With DFT (r2SCAN), we obtain for an In atom (bonded to 5 O; 3.98 Å from the defect) at interstitial H (charge -1; as H on metal; nearest metals Zn at 1.7 Å, Zn at 1.8 Å, Zn at 2.8 Å, Zn at 3.1 Å and In at 3.5 Å) in non-crystalline In-Zn oxide of metal composition In:Zn = 1:1 (remark: not checked against measurements; a learned potential made the glass; usually not the lowest form at this charge; without the cell's charged background, about 0.2 eV higher per unit of positive charge; with the core hole its sign may differ) an In 1s binding energy shift in the initial-state approximation, relative to the In mean in the pristine film of 0.11 eV and an initial-state In 1s core-level binding energy shift relative to the same atom in the defect-free structure of -0.10 eV.

With transition-state theory on rev-vdW-DF2//r2SCAN+rVV10, we obtain for the etch step (*N)2(*NH)SiF + HF(g) + NH3(g) → (*N)(*NH)SiF2 + *NH + NH3(g) (HF breaking the Si-N back bond (to *N), with NH3 as the proton's relay) on β-Si3N4(0001) with 6.0 NH2 and 6.0 NH per nm² (1.50 nm² cell) (remark: r2SCAN+rVV10 missed its lab check on barriers; a higher saddle may lie on the way; the saddle covers only a later part of the step) a log10(k/s⁻¹) from the adsorbed state at 25 °C of -9.7, a log10(k/s⁻¹) from the adsorbed state at 250 °C of -0.1 and a log10(k/s⁻¹) from the adsorbed state at 600 °C of 5.0.

Calculations on an F atom (bonded to Si of the surface; one of 2 alike) of reacted ClF3 (split into ClF (with no bond to the surface) and 2 × F (on Si)) on H-terminated 4H-SiC(0001) (one H per surface Si) (θ = 1.02 nm⁻²) with PBEsol ΔSCF on r2SCAN+rVV10 geometries (remark: other products may be lower) yield a BE(F 1s) relative to E_vac of the surface prior to adsorption (single-line experimental calibration) of 690.72 eV.

With LAK on r2SCAN geometries, we obtain for an O atom (bonded to 1 In, 1 Ga and 2 Zn; 2.76 Å from the defect) at an O vacancy holding one H (charge -1; as H on metal; the missing O was bonded to 2 In and 1 Ga; nearest metals Ga at 2.0 Å, In at 2.4 Å, In at 2.4 Å, Zn at 3.1 Å and Ga at 3.1 Å) in amorphous 2:1:3 indium-gallium-zinc oxide (remark: such values missed their lab check; a learned potential made the glass; it may ionize in a larger cell; metals trap two of the electrons, and in HSE06 such forms are almost never as stable as charge +1; includes a lasting rearrangement of the glass; the sign means little, as η is near 1) a C_Q (e²qQ/h) of ¹⁷O of -3.66 MHz.

Calculations on the reaction Zr(CH3CH(CH2)CH3)Cp2Cl* → ZrCp2Cl* + CH3CH(CH2)CH3* on Al-terminated D023-ZrAl3(110) with harmonic transition-state theory on optB88-vdW//rev-vdW-DF2 (remark: the same calculation in rev-vdW-DF2 missed its lab check on barriers; the saddle is mainly another motion than the bond's breaking) yield a log10 of the forward rate coefficient in s⁻¹ at 200 °C of 7.1, a log10 of the forward rate coefficient in s⁻¹ at 300 °C of 8.0, a log10 of the forward rate coefficient in s⁻¹ at 400 °C of 8.6 and a log10(k_rev/s⁻¹) at 300 °C, per site at unit coverages of 0.9.

Calculations on an O atom (neighbours Ga at 1.82 Å (which has 5 O), Zn at 1.91 Å (4 O), In at 2.10 Å (6 O)) in amorphous 1:1:4 indium-gallium-zinc oxide (quenched sample no. 6, free of defects, convolved with a 1 eV broadening function, energies calibrated on the observed peak of ZnO) with r2SCAN with half a core hole (remark: such values missed their lab check; a learned potential made the glass) yield an O K-edge absorption onset at a cross section of 0.25 Mb of 532.12 eV, a spectral centroid E_c of the oxygen K-edge absorption in the range 528 to 548 eV of 539.05 eV, a location of the 1st of 4 maxima in the O K-edge absorption cross-section of 535.1 eV, an E_peak (O K-edge XAS, 2nd of 4 peaks) of 537.7 eV, a photon energy at the 3rd of 4 O K-edge absorption maxima of 543.8 eV and a position of the 4th of 4 absorption peaks at the O K edge of 547.4 eV.

With hybrid DFT (HSE06), we obtain for antisite silicon on the hafnium sublattice paired with antisite silicon on the hafnium sublattice in tetragonal HfSiO4 in #141 (most stable geometry for each charge state) (remark: not checked against measurements) a change in defect formation energy at -1.5% volumetric strain under hydrostatic deformation, charge state 0 of -253 meV, a change in defect formation energy at +1.5% volumetric strain under hydrostatic deformation, charge state 0 of 181 meV, a strain-induced shift in formation energy under +2% in-plane biaxial strain on (001), charge state q = 0 of -122 meV, a formation enthalpy change of the defect in charge state 0 with uniaxial loading along [100] to -1% strain, preferred orientation of -249 meV and a formation enthalpy change of the defect in charge state 0 with uniaxial loading along [100] to +1% strain, preferred orientation of -163 meV.

Calculations on La,P co-doped antipolar orthorhombic Pbca HfO2 with 3.12% La and 3.12% P on the cation sites (zero stress, one Hf30LaPO64 special quasirandom structure (SQS)) with DFT (r2SCAN) (remark: not checked against measurements) yield an energy referenced to the polar Pca21 structure of 6.5 meV per formula unit.

Calculations on AlH(CH3)2 adsorbed on Al/Sc-terminated Al3Sc(111) precovered with 8.6 Cl per nm² (1.16 nm² cell) with r2SCAN+rVV10//rev-vdW-DF2 (remark: the same calculation in rev-vdW-DF2 missed its lab check on clean surfaces) yield a ΔE_ads (negative for stable adsorption) of -1.42 eV.

With PBE0-D3(BJ)/SMD//B3LYP-D4, we obtain for Si-Si bond breaking in SiHF-Si by H2O with H3PO4 assistance, edge site, ten-atom Si cage with H termination, (100)-face cluster model, aqueous (3 extra explicit H2O, [etchant] = 1 M, associative pathway) (remark: this method missed its lab check) a Gibbs energy ΔG of the post-reactive complex relative to the reactants at infinite separation (25 °C) of -33.3 kJ mol⁻¹.

Calculations on a single Bi adatom at an A step (with a square microfacet) of Ru(0001) with transition-state theory on r2SCAN+rVV10 with PBEsol's prefactor (remark: this method missed its lab check on barriers; the slab's magnetism may be an artefact) yield a terrace hopping rate per path at 25 °C of 3.9e+09 s⁻¹, a terrace hopping rate per path at 100 °C of 1.2e+10 s⁻¹ and a terrace hopping rate per path at 250 °C of 4.6e+10 s⁻¹.

With transition-state theory on rev-vdW-DF2, we obtain for a Pb monomer on bare RuAl(110) (remark: the same calculation in r2SCAN+rVV10 missed its lab check on barriers) a rate constant k_hop(25 °C) per path, second easiest direction of 5000 s⁻¹, a rate constant k_hop(100 °C) per path, second easiest direction of 290000 s⁻¹, a rate constant k_hop(250 °C) per path, second easiest direction of 3e+07 s⁻¹ and a rate constant k_hop(400 °C) per path, second easiest direction of 4e+08 s⁻¹.

Calculations on an unsupported (101) film with a thickness of 1.26 nm, made of tetragonal Ru2Al3 in #139 (21-layer slab, Al-terminated on both sides, outermost Al–Al interlayer spacing 0.58 Å before relaxation) with PBEsol + non-self-consistent spin-orbit coupling on rescaled r2SCAN geometries yield a density of states at the Fermi level of 0.342 states/(eV atom).

With a collision-limit estimate on CCSD(T)//PBE0-D3(BJ), we obtain for the gas-phase reaction Cu(mmp) → Cu + mmp (mmp: 1-methoxy-2-methyl-2-propoxo) (remark: not checked against measurements; the program warned about an electronic state) an upper bound on log10(k∞/s⁻¹) at 200 °C of -17.4, an upper bound on log10(k∞/s⁻¹) at 300 °C of -11.5 and an upper bound on log10(k∞/s⁻¹) at 400 °C of -7.3.

With DFT (r2SCAN), we obtain for Cd-doped GaSb (F-43m, 5.5×10²⁰ cm⁻³, 3.12% of Ga sites substituted) (neutral dopants in a periodic supercell, lattice constants fixed at the undoped r2SCAN+rVV10 values, without SOC) (remark: not checked against measurements) a free-hole-to-acceptor ratio p/N_A of 1.

Calculations on a sulfur dopant on an arsenic site paired with an indium monovacancy in CuAu-I ordered In0.5Ga0.5As in #115 (q = -2, mostly random alloy modeled by alternating In/Ga (001) layers) with DFT (r2SCAN) yield a mean Bader charge per atom for 2 In atoms lying 4.2 Å from the defect center of 0.68 e, a q_Bader(Ga) for one atom 4.3 Å from the defect center of 0.64 e, a q_Bader(Ga) for one atom 4.4 Å from the defect center of 0.64 e, a q_Bader(In) for one atom 5.1 Å from the defect center of 0.68 e, a mean Bader charge per atom for 2 As atoms lying 5.1 Å from the defect center of -0.70 e and a mean Bader charge per atom for 2 Ga atoms lying 5.2 Å from the defect center of 0.64 e.

Calculations on an O atom (bonded to 1 In and 2 Ga; 2.29 Å from the defect) at an O vacancy holding one H (charge -1; as H on metal; the missing O was bonded to 1 In, 1 Ga and 2 Zn; nearest metals In at 1.6 Å, Ga at 1.6 Å, Zn at 2.5 Å, Ga at 2.9 Å and Zn at 2.9 Å) in amorphous In-Ga-Zn oxide (In:Ga:Zn = 1:1:2) with DFT (r2SCAN) (remark: such values missed their lab check; a learned potential made the glass; metals trap two of the electrons, and in HSE06 such forms are almost never as stable as charge +1) yield a C_Q (e²qQ/h) of ¹⁷O of 5.40 MHz and a quadrupolar asymmetry parameter η_Q of 0.40.

Calculations on t-ZrO2:Lu (P42/nmc) with 6.25% Lu on the cation sublattice and 1.56% charge-compensating V_O on the O sublattice (epitaxially strained to the (111) plane of the polar phase at 0% biaxial strain, in its own lowest-energy orientation, single Zr30Lu2O63 SQS) with DFT (r2SCAN) (remark: the same calculation in r2SCAN+rVV10 missed its lab check) yield an energy difference from the polar Pca2_1 film, E − E_film(Pca2_1) of 10.1 meV per formula unit.

With PBEsol ΔSCF on r2SCAN+rVV10 geometries, we obtain for an N atom (in C9H17N2Zr; bonded to 2 C and Zr, and to Ir of the surface; one of 2 alike) of reacted ZrCp(NMe2)3 (split into C9H17N2Zr (on Ir) and C2H6N (on Ir)) on uncovered (111) face of iridium (θ = 0.98 nm⁻²) (remark: not checked against measurements; other products may be lower) a core-level N 1s binding-energy shift (relative to N bonded to 2 C and Zr in gaseous ZrCp(NMe2)3, a mean over 3 such atoms, after adding the adsorbate-free surface's work function) of 1.48 eV.

With PBEsol ΔSCF on r2SCAN+rVV10 geometries, we obtain for an N atom (in C8H22HfN3; bonded to 2 C and Hf; one of 2 alike) of the adsorbed product of the step O-Hf(NEt2)3* + NH3 → O-Hf(NH2)(NEt2)2* + HNEt2 (earlier: Hf(NEt2)4 binds at O-H and loses NEt2 as HNEt2) on α-cristobalite SiO2(101) slab with single (Q3) silanols at a coverage of 4.9 nm⁻² (θ = 0.61 nm⁻²) (remark: not checked against measurements; the product may have lower forms) a N 1s binding energy shift with respect to N bonded to 2 C and Hf in gas-phase tetrakis(diethylamido)hafnium of 0.15 eV.

Calculations on gaseous WF5(NHtBu) (name: (tert-butylamido)pentafluorotungsten) with G0W0@ωB97X-D3(BJ)//ωB97X-D3(BJ) (remark: not checked against measurements) yield a binding energy of occupied level 19, counted from the highest, with levels of like energy grouped of 17.9 eV, a binding energy of occupied level 20, counted from the highest, with levels of like energy grouped of 18.5 eV, a binding energy of occupied level 21, counted from the highest, with levels of like energy grouped of 19.5 eV, a binding energy of occupied level 22, counted from the highest, with levels of like energy grouped of 23.1 eV, a binding energy of occupied level 23, counted from the highest, with levels of like energy grouped of 25.1 eV and a binding energy of occupied level 24, counted from the highest, with levels of like energy grouped of 28.5 eV.

Calculations on Ce-doped cubic SrTiO3 (Pm-3m) with 6.25% of the Ti sites substituted (1.0×10²¹ cm⁻³) (without spin-orbit coupling, periodic arrangement of neutral dopant atoms, undoped bulk r2SCAN cell dimensions) with HSE06 on r2SCAN geometries (remark: not checked against measurements) yield a calculated undoped host band gap of 3.306 eV.

Calculations on the second transition state in the aqueous cleavage of the Si-O bond of SiF3-OTi(OH)3 (a cluster model of a silicate of Ti) by F⁻ (3 further explicit waters, etchant at 1 mol/L, associative path; at this point: Si-O forms) with ωB97M-V/SMD//B3LYP-D4 yield a Si(central)–O(leaving) Wiberg index of 0.69, an IAO partial charge of the central Si of 2.01 e, an intrinsic atomic orbital (IAO) charge of the departing oxygen of -0.88 e and a Wiberg index for the partially formed Si-O bond of 0.08.

With r2SCAN with HSE06 band edges, we obtain for a vanadium dopant on an aluminum site in cubic ordered Ga0.75Al0.25P in #215 (ordered alloy, chemical potentials referenced to the elemental phases) (remark: not checked against measurements) a defect formation energy E^f for a mid-gap Fermi level of 1.13 eV and a most stable charge state with the Fermi level at midgap of 0.00 e.

With TASK on r2SCAN geometries, we obtain for Te-doped BAs (F-43m, 5.7×10²⁰ cm⁻³, 1.56% of As sites substituted) (without spin-orbit coupling, periodic arrangement of neutral dopant atoms, undoped bulk r2SCAN cell dimensions) (remark: the same calculation in HSE06 missed its lab check) a calculated band gap change of the undoped host at the same electron concentration in a jellium background of -0.010 eV, an electron optical effective mass (undoped host, same electron concentration, jellium background) of 0.312 m0 and an unscreened ω_p of the jellium-compensated pristine host at equal electron concentration of 1.59 eV.

Calculations on nitrogen in an interstitial position paired with an aluminum monovacancy in hexagonal Al5W in #182 (V_Al at Wyckoff 2d) with PBEsol + defect scattering theory (remark: not checked against measurements; only the initial slope, as a whole at.% may add far less; probably only metastable against splitting into two defects) yield a Tr(Δρ_0)/(3c) (c → 0) of 55.8 μΩ cm per at.%.

With DFT (r2SCAN), we obtain for a sulfur divacancy in sphalerite (ZnS) (in the q = 0 charge state) (remark: such values missed their lab check, which had only other elements) an initial-state Zn 2p BE shift vs. pristine bulk (one atom, 3.5 Å from defect center) of 0.59 eV, an initial-state S 2p BE shift vs. pristine bulk (one atom, 3.6 Å from defect center) of 0.05 eV, an initial-state S 2p BE shift vs. pristine bulk (one atom, 3.7 Å from defect center) of 0.16 eV, an initial-state Zn 2p BE shift vs. pristine bulk (one atom, 3.7 Å from defect center) of 0.10 eV, an initial-state chemical shift of the Zn 2p binding energy with respect to the defect-free host, averaged over 2 atoms located 4.2 Å from the center of the defect of -0.01 eV and an initial-state S 2p ΔBE referenced to the defect-free host (1 atom, distance to defect center 4.3 Å, algebraic minimum over 2 nonequivalent sites at that distance) of -0.07 eV.

Calculations on the acidic hydrolysis of Si(OH)3-OH at the Si-O bond by H3O⁺ in aqueous solution (6 extra explicit H2O, [etchant] = 1 M, associative pathway) with ωB97M-V/C-PCM//B3LYP-D4 (remark: this method missed its lab check; in ωB97M-V/SMD it lies below a neighboring minimum, so is no barrier from that side; probably too high, as the hydronium must stay beside the bond) yield a ΔG‡(TS1) vs. separated reactants (Si–O formation + H transfer, 25 °C) of 60.2 kJ mol⁻¹ and a Gibbs free energy of the second transition state (H transfer) relative to the separated reactants at 25 °C of 60.4 kJ mol⁻¹.

Calculations on vacancy-mediated migration of lithium in hexagonal TaN in #187 (substitutional on the Ta site, paired with V_Ta) with optB86b-vdW on r2SCAN geometries (remark: the same calculation in r2SCAN missed its lab check; a structure wasn't relaxed in its final electronic state) yield an activation energy for diffusion with a frozen-in vacancy concentration of 2.15 eV.

Calculations on the loss of one O atom from adsorbed HCOOH to the Mo(110) surface, leaving CHOH* and O*, at a (CH3)3CN precoverage of 2.9 per nm² (slab cell with a surface area of 1.75 nm²) with r2SCAN+rVV10//rev-vdW-DF2 (remark: the same calculation in rev-vdW-DF2 missed its lab check on clean surfaces' barriers) yield a reaction barrier measured from the adsorbed reactant of 0.40 eV and an activation energy of the reverse reaction from the separately adsorbed products of 1.88 eV.

Calculations on gaseous NbMe (name: methylniobium) with binary-encounter-Bethe (BEB) theory on G0W0 levels//ωB97X-D3(BJ) (remark: not checked against measurements) yield a total ionisation cross section σ_ion for 8 eV electrons of 0.619 Å², a total ionisation cross section σ_ion for 10 eV electrons of 1.89 Å², a total ionisation cross section σ_ion for 12 eV electrons of 3.19 Å², a total ionisation cross section σ_ion for 15 eV electrons of 4.98 Å², a total ionisation cross section σ_ion for 20 eV electrons of 7.34 Å² and a total ionisation cross section σ_ion for 30 eV electrons of 9.89 Å².

Calculations on the acid ionization of [Co(C2H8N2)(H2O)4]³⁺ in water to H⁺ and the conjugate base [Co(C2H8N2)(OH)(H2O)3]²⁺ (ligand, in any protonation state: ethylenediamine) with ωB97M-V/SMD//B3LYP-D4 with 12 explicit outer waters plus a DLPNO-CCSD(T) correction found without them (remark: the same calculation in ωB97M-V/SMD missed its lab check; the method's mean absolute error on like measurements is 1.9 log units) yield a negative base-10 logarithm of the acid dissociation constant at 25 °C of 2.1.